Simulation summary

Within ωB97X-D3(BJ), the transition state of the gas-phase ligand exchange Pt(acac)2 + AlI3 → Pt(acac)I + Al(acac)I2 (singlet path; acac: acetylacetonate) is found to have a r(Pt–O) for the bond being broken of 1.98 angstrom, a Pt–O Mayer BO (bond being broken) of 0.83, a r(Al–I) for the bond being broken of 2.79 angstrom, an Al–I Mayer BO (bond being broken) of 0.67, an incipient Pt–I bond distance of 2.89 angstrom and a BO_Mayer(Pt–I) of the forming bond of 0.46.

the transition state of the gas-phase protolysis Pt(acac)2 + CH3CH(CH3)OH → Pt(CH3CH(CH3)O)(acac) + Hacac (singlet path; Hacac: acetylacetone (enol), acac: acetylacetonate) was studied in ωB97X-D3(BJ), where its r(Pt–O) for the bond being broken equals 2.07 angstrom, its Pt–O Mayer BO (bond being broken) equals 0.45, its r(H–O) for the bond being broken equals 1.43 angstrom, its H–O Mayer BO (bond being broken) equals 0.27, its incipient Pt–O bond distance equals 1.98 angstrom and its BO_Mayer(Pt–O) of the forming bond equals 0.67.